We ran PET-OMat-S (machine-learned potential) on Co<sub>4</sub>NiPt<sub>3</sub>B<sub>4</sub> (Amm2) and found that its E<sub>f</sub> is -0.10 eV/atom.
When Sr2HfSnO6 (C2/m) is calculated with MACE-MPA-0 (machine-learned potential), the E<sub>f</sub> is -2.98 eV/atom.
We ran DFT-LDA on VMoN<sub>2</sub> (P-3m1) and found that its E<sub>f</sub> is -1.42 eV/atom.
We ran rev-vdW-DF2 on a two-dimensional crystal of TaSSe (P2<sub>1</sub>/m) (1L) (remark: doubtful: it includes the strain energy of another functional's geometry) and found that its E<sub>f</sub> is -0.94 eV/atom.
We ran PBE+D3(BJ) on a two-dimensional crystal of SnPtS<sub>2</sub>Se<sub>2</sub> (C2/m) (1L) and found that its E<sub>f</sub> is -0.32 eV/atom.
We ran DFT (PBEsol) on WTe<sub>2</sub> (tungsten telluride) (Pmn2<sub>1</sub>) (remark: doubtful: it includes the strain energy of another functional's geometry) and found that its E<sub>f</sub> is -0.12 eV/atom. Measurements on it find a formation enthalpy of -38 kJ/mol (single crystal, 298.15 K, fluorine combustion calorimetry).
When YScTa<sub>2</sub>O<sub>8</sub> (P2) is calculated with r2SCAN+D3(BJ)-ATM (remark: doubtful: it includes the strain energy of another functional's geometry), the E<sub>f</sub> is -3.53 eV/atom.
We ran optB88-vdW on TaSe<sub>2</sub> (tantalum(IV) selenide) (P6<sub>3</sub>/mmc) (remark: doubtful: it includes the strain energy of another functional's geometry) and found that its E<sub>f</sub> is -0.82 eV/atom.
When ZrGeO<sub>4</sub> (zirconium orthogermanate) (P2<sub>1</sub>/c) is calculated with vdW-DF-cx, the E<sub>f</sub> is -2.68 eV/atom.
We ran DFT (PBE) on CaMg<sub>3</sub>F<sub>8</sub> (Pm-3m) and found that its E<sub>f</sub> is -3.46 eV/atom.
When hexagonal YPdAl (P-62m) is calculated with MACE-MPA-0 (machine-learned potential), the E<sub>f</sub> is -0.89 eV/atom.
When InScGaN3 (Cm) is calculated with MACE-MPA-0 (machine-learned potential), the E<sub>f</sub> is -0.68 eV/atom.